DFT results

Crystal, System, Functional, Remark, (+6/+5) charge transition level above the VBM of amorphous InGaZnO4 [eV]
O vacancy with added SH near the a-SiO2/a-InGaZnO4 interface, 1.3 angstroms inside the InGaZnO4 (amorphous) from interface 1, TASK, one site in one model; one charge is only metastable; the glass itself may hold the carrier; the passivant doesn't stay bonded at the defect; includes a wider rearrangement of the stack; an unsure charge correction; the same calculation in HSE06 missed its lab check, -0.34